zinc blende GaN with Mg on 12.5% of the cation sites and W on 4.17% of the cation sites, stress-free, one quasi-random Ga40Mg6W2N48 cell / LDA (remark: not checked against measurements) / lattice parameter a 4.497 angstrom
layered hexagonal (held flat) AlN with Ca on 16.7% of the cation sites and Zr on 16.7% of the cation sites, clamped to the wurtzite phase's (0001) plane at -1% biaxial strain, one quasi-random Al32Ca8Zr8N48 cell / LDA (remark: not checked against measurements) / lattice parameter a 3.252 angstrom / unit-cell edge c 4.626 angstrom
rock salt Zn0.67Mg0.33O with Na on 8.33% of the cation sites and compensating vacancies on 4.17% of the O sites, stress-free, one quasi-random Zn28Mg16Na4O46 cell / PBEsol (remark: not checked against measurements) / lattice parameter a 4.275 angstrom
layered hexagonal GaN co-doped with 8.33 cat% Li and 8.33 cat% P, held flat, σ = 0, single SQS configuration, Ga₄₀Li₄P₄N₄₈ / r2SCAN (remark: not checked against measurements) / lattice parameter a 3.290 angstrom / unit-cell edge c 4.634 angstrom
zinc and titanium co-doped Al₀.₇₅Sc₀.₂₅N, rocksalt phase, at 8.33% and 8.33% of the cation sites, respectively, σ = 0, single SQS configuration, Al₂₈Sc₁₂Ti₄Zn₄N₄₈ / r2SCAN+rVV10 (remark: not checked against measurements) / lattice parameter a 4.208 angstrom
ZnO in the zinc blende structure with S on 4.17% of anion sites, no external stress, supercell composition Zn₄₈O₄₆S₂ / LDA (remark: not checked against measurements) / lattice parameter a 4.522 angstrom
rock-salt CaO with 8 Zn for Ca in 16 formula units, one quasi-random cell, stress-free, space group P1, pseudocubic axes a ≤ b ≤ c / r2SCAN+rVV10 (remark: not checked against measurements) / lattice parameter a 4.511 angstrom / b lattice parameter 4.583 angstrom / cell parameter along the c axis 4.596 angstrom / formula-unit volume 23.76 Å³ / max(abs(α − 90°), abs(β − 90°), abs(γ − 90°)) 0.2 degrees
layered hexagonal (held flat) Al0.67Sc0.33N with Y on 16.7% of the cation sites, clamped to the wurtzite phase's (0001) plane at +1% biaxial strain, one quasi-random Al24Sc16Y8N48 cell / LDA (remark: not checked against measurements) / lattice parameter a 3.426 angstrom / unit-cell edge c 4.505 angstrom
NaCl-type SrO with 4 Be substituted for Sr per 16 formula units, space group P1, single quasi-random configuration, relaxed stress-free cell, referred to pseudocubic axes a ≤ b ≤ c / r2SCAN+rVV10 (remark: not checked against measurements) / lattice parameter a 4.978 angstrom / b lattice parameter 5.026 angstrom / cell parameter along the c axis 5.109 angstrom / formula-unit volume 31.69 Å³ / max(abs(α − 90°), abs(β − 90°), abs(γ − 90°)) 6.7 degrees
polar orthorhombic ZrO₂ (space group Pca2_1) with 6.25% of the cations replaced by Ca and 6.25% by Mo, σ = 0, single SQS configuration, Zr₂₈Ca₂Mo₂O₆₄ / r2SCAN+rVV10 (remark: not checked against measurements) / lattice parameter a 5.275 angstrom / unit-cell parameter b 5.067 angstrom / unit-cell edge c 5.093 angstrom
layered hexagonal Al₀.₇₅Sc₀.₂₅N co-doped with 2.08 cat% Mg and 2.08 cat% Hf, held flat, σ = 0, single SQS configuration, Al₃₄Sc₁₂HfMgN₄₈ / r2SCAN+rVV10 (remark: not checked against measurements) / lattice parameter a 3.407 angstrom / unit-cell edge c 4.273 angstrom
sphalerite-structure AlN:(Zn,Ge) with 12.5 at.% Zn and 12.5 at.% Ge relative to all cations, σ = 0, single SQS configuration, Al₃₆Zn₆Ge₆N₄₈ / LDA (remark: not checked against measurements) / lattice parameter a 4.371 angstrom
h-BN-like ZnS with 50% Cd substitution on the cation sublattice, layers constrained to be planar, σ = 0, single SQS configuration, Zn₂₄Cd₂₄S₄₈ / PBEsol (remark: not checked against measurements) / lattice parameter a 4.156 angstrom / unit-cell edge c 5.696 angstrom
zinc-blende-type ZnO alloyed with Ce, with cation-site fractions of 2.08% Ce and 2.08% compensating vacancies, σ = 0, single SQS configuration, Zn₄₆CeO₄₈ / LDA (remark: not checked against measurements) / lattice parameter a 4.492 angstrom
layered hexagonal GaN co-doped with 16.7 cat% Ca and 16.7 cat% Si, held flat, epitaxially strained to the (0001) plane of the wurtzite phase at 0% biaxial strain, single Ga₃₂Ca₈Si₈N₄₈ SQS / r2SCAN (remark: not checked against measurements) / lattice parameter a 3.241 angstrom / unit-cell edge c 5.199 angstrom
nonpolar layered hexagonal Al₀.₇₅Sc₀.₂₅N with its layers held flat and calcium substituting for 2.08% of the cations and oxygen for 2.08% of the anions, σ = 0, single SQS configuration, Al₃₅Sc₁₂CaN₄₇O / r2SCAN+rVV10 (remark: not checked against measurements) / lattice parameter a 3.406 angstrom / unit-cell edge c 4.268 angstrom
trinickel silicide [Pm-3m, No. 221], L1₂ structure / RPBE / lattice parameter a 3.533 angstrom; vs expt.: a = 3.5 Å (L1_2)
Mg/La co-doped BaTiO₃ perovskite (1 Mg replacing Ti and 2 La replacing Ba per 8 f.u.), most stable configuration found, fully relaxed, monoclinic Cm, pseudocubic a ≤ b ≤ c / PBEsol (remark: not checked against measurements) / lattice parameter a 3.945 angstrom / b lattice parameter 3.982 angstrom / cell parameter along the c axis 3.982 angstrom / formula-unit volume 62.56 Å³ / average inter-octahedral bond angle at the shared anions 173.0 degrees / max(abs(α − 90°), abs(β − 90°), abs(γ − 90°)) 0.3 degrees
rock salt AlN with Be on 12.5% of the cation sites and Ti on 12.5% of the cation sites, stress-free, one quasi-random Al36Be6Ti6N48 cell / r2SCAN (remark: not checked against measurements) / lattice parameter a 4.060 angstrom
zinc-blende-type Zn₀.₆₇Mg₀.₃₃O alloyed with Ge, with cation-site fractions of 4.17% Ge and 4.17% compensating vacancies, σ = 0, single SQS configuration, Zn₂₈Mg₁₆Ge₂O₄₈ / PBEsol (remark: not checked against measurements) / lattice parameter a 4.564 angstrom
h-BN-like AlN with 33.3% Y substitution on the cation sublattice, layers constrained to be planar, epitaxially strained to the (0001) plane of the wurtzite phase at +3% biaxial strain, single Al₃₂Y₁₆N₄₈ SQS / LDA (remark: not checked against measurements) / lattice parameter a 3.424 angstrom / unit-cell edge c 4.584 angstrom
zinc blende GaN with Ca on 16.7% of the cation sites and Nb on 8.33% of the cation sites, stress-free, one quasi-random Ga36Ca8Nb4N48 cell / PBEsol (remark: not checked against measurements) / lattice parameter a 4.643 angstrom
TiO₂ rutile with mixed substitutional and interstitial B doping (3 Ti-site B and 1 B_i per 16 f.u.), lowest-energy config. found, stress = 0, SG P1, ideal rutile axes, a ≤ b / r2SCAN+rVV10 (remark: not checked against measurements; the rutile cell can't hold a distortion that may lower it) / lattice parameter a 4.604 angstrom / b lattice parameter 4.669 angstrom / cell parameter along the c axis 2.866 angstrom / formula-unit volume 30.80 Å³ / max(abs(α − 90°), abs(β − 90°), abs(γ − 90°)) 0.3 degrees
layered hexagonal AlN co-doped with 16.7 cat% Be and 16.7 cat% Si, held flat, σ = 0, single SQS configuration, Al₃₂Be₈Si₈N₄₈ / PBEsol (remark: not checked against measurements) / lattice parameter a 3.216 angstrom / unit-cell edge c 4.152 angstrom